According to r2SCAN, RbYLuF₇ in Amm2, No. 38 has a ρ of 4.772 g/cc, an average nearest-neighbor distance ⟨dNN⟩ of 2.264 Å, a lattice parameter a of 4.312 Å, a b-axis lattice constant of 6.934 Å, a unit cell dimension c of 11.22 Å and a mean distance between the rubidium site and the 10 closest atoms of 3.059 Å.